Calculated properties

Compound; Space group; Theory; Result
orthorhombic Ca₄CuGa₃; Pmm2; r2SCAN; "average Ca Bader charge 1.33 e; average Cu Bader charge -1.26 e; average Ga Bader charge -1.36 e"
orthorhombic Hf₂ZrSi; Cmcm; r2SCAN; "average Hf Bader charge 0.57 e; average Zr Bader charge 0.96 e; average Si Bader charge -2.10 e"
monoclinic Rb₃PbF₆; P2₁/c; r2SCAN; "average Rb Bader charge 0.91 e; average Pb Bader charge 1.96 e; average F Bader charge -0.78 e"
tetragonal Na₄PbS₄; P4̄2₁c; r2SCAN; "average Na Bader charge 0.86 e; average Pb Bader charge 1.19 e; average S Bader charge -1.15 e"
monoclinic RbLuBeF₆; P2₁/m; r2SCAN; "average Rb Bader charge 0.92 e; average Lu Bader charge 2.39 e; average Be Bader charge 1.78 e; average F Bader charge -0.85 e"
HfNbMnFe; F-43m; r2SCAN; "average Hf Bader charge 1.29 e; average Nb Bader charge 0.69 e; average Mn Bader charge -0.89 e; average Fe Bader charge -1.09 e"
hexagonal LaGaBi₂; P6/mmm; r2SCAN+rVV10; "average La Bader charge 1.48 e; average Ga Bader charge -0.09 e; average Bi Bader charge -0.70 e"
orthorhombic Pd₁₄CuAg; Amm2; r2SCAN; "average Pd Bader charge -0.03 e; average Cu Bader charge 0.29 e; average Ag Bader charge 0.13 e"
hexagonal Zr₅CdPb₃; P6₃/mcm; r2SCAN; "average Zr Bader charge 1.08 e; average Cd Bader charge -0.91 e; average Pb Bader charge -1.49 e"
cubic AcAu₃Sc₄O₁₂; Im3̄; r2SCAN; "average Au Bader charge 1.17 e; average Sc Bader charge 2.12 e; average Ac Bader charge 2.26 e; average O Bader charge -1.19 e"
tetragonal LaCr₂P₂; I4/mmm; r2SCAN; "average La Bader charge 1.57 e; average Cr Bader charge 0.74 e; average P Bader charge -1.52 e"
La8GaAl7O24; Pm-3m; r2SCAN; "average La Bader charge 2.16 e; average Ga Bader charge 2.04 e; average Al Bader charge 2.60 e; average O Bader charge -1.56 e"